formula; symmetry; system; method; result
InBi; P63mc; -; WC; density of states within about 0.2 eV of the Fermi level 0.056 states/eV per atom
Pt₅Rh₅Nb₂(100) surface; #12; 10.4 Å film; HSE06 hybrid DFT; density of states within about 0.2 eV of the Fermi level 0.738 states/eV per atom
Al₃CuY₂(010) surface; #8; 6.6 Å film; DFT (PBEsol); density of states within about 0.2 eV of the Fermi level 0.723 states/eV per atom
CuAs₂Se; #156; free-standing 2D crystal, 1 layer; rVV10; density of states within about 0.2 eV of the Fermi level 0.544 states/eV per atom
Sc2FeCo3; P63/mmc; (10-10) surface, 4.2 Å film; PBEsol+SOC; "density of states within about 0.2 eV of the Fermi level 1.345 states/eV per atom; largest spin moment on one atom 2.168 μB; largest orbital moment on one atom, in size 0.103 μB"
AlZnAuSc(110) surface; #216; 4.5 Å film; MGGAC; density of states within about 0.2 eV of the Fermi level 0.783 states/eV per atom
AlPt₂Co₃(101) surface; #123; 10.4 Å film; DFT (PBEsol); "density of states within about 0.2 eV of the Fermi level 1.214 states/eV per atom; spin polarisation near the Fermi level -51.63 %; largest spin moment on one atom 1.968 μB"
Al₃BN₂P₂; #156; -; DFT (PBEsol); "density of states within about 0.2 eV of the Fermi level 0.086 states/eV per atom; shear modulus (Hill average) 73.43 GPa; Young's modulus (Hill average) 187.3 GPa; elastic constant C11 244.1 GPa; elastic constant C12 77.98 GPa; elastic constant C13 73.83 GPa"
AuPt₂Ba₆; #162; -; r2SCAN+rVV10+SOC; density of states within about 0.2 eV of the Fermi level 0.625 states/eV per atom
CuAgScY(110) surface; #99; 4.8 Å film; HSE06 hybrid DFT; density of states within about 0.2 eV of the Fermi level 0.763 states/eV per atom
WTa₂(101̄0) surface; #164; 7.9 Å film; optB88-vdW; density of states within about 0.2 eV of the Fermi level 1.220 states/eV per atom
SmRh; Pm-3m; (110) surface, 4.8 Å film; DFT (PBEsol); "density of states within about 0.2 eV of the Fermi level 5.333 states/eV per atom; spin polarisation near the Fermi level 86.11 %; largest spin moment on one atom 5.471 μB"